Simulation summary

## *AlCl2 → *AlCl + *Cl over Rh(100)
r2SCAN+rVV10//rev-vdW-DF2 results
remark: the same calculation in rev-vdW-DF2 missed its lab check; the top lies below the separated reactants or products
barrier height from the adsorbed reactant to the transition state: -0.03 eV

## the reaction (CH3)3CNH2* → CH3C(CH2)(CH3)NH2* + H* on Ru(0001) precovered with 1.3 PhEt per nm², 1.59 nm² cell, PhEt: ethylbenzene
RPBE//rev-vdW-DF2 results
barrier height from the adsorbed reactant to the transition state: 1.15 eV

## SiH* dissociation to H* and Si* on the Ir(100) surface
r2SCAN+rVV10//rev-vdW-DF2 results
remark: the same calculation in rev-vdW-DF2 missed its lab check
barrier height from the adsorbed reactant to the transition state: 0.86 eV

## surface reaction CH3CH(CH3)OH_ads → CH3CH(CH3)O_ads + H_ads on Mo(110) with 3.6 × 10¹⁴ cm⁻² of preadsorbed PF3, 1.12 nm² cell
RPBE//rev-vdW-DF2 results
barrier height from the adsorbed reactant to the transition state: 0.63 eV
E_TS(covered) − E_TS(clean), both relative to the gas phase: 0.19 eV